Calculated properties

crystal; space group; functional; result
orthorhombic AgPuS₃Sr; Cmcm; DFT (r2SCAN); electron effective mass 11.00 mₑ
monoclinic AsNi₂P; P2₁/c; DFT (r2SCAN); "average volume of nickel atoms by Bader partitioning 10.8 Å3; average volume of arsenic atoms by Bader partitioning 16.8 Å3; average volume of phosphorus atoms by Bader partitioning 15.1 Å3"
triclinic Br₆CoMnRb₂; P1̄; r2SCAN+U+rVV10; "density of states effective mass for electrons 0.93 mₑ; N_C (300 K) 2.3e+19 cm⁻³; energy of the next same-spin conduction band above the lowest conduction band 0.14 eV; spin splitting between the conduction band edges 1.17 eV; hole effective mass 1.8 mₑ; valence band DOS mass 2.6 mₑ"
tetragonal Ga₂Th; I4₁/amd; DFT (r2SCAN); "distance between nearest gallium atoms 2.44 Å; shortest Th–Ga bond length 3.24 Å"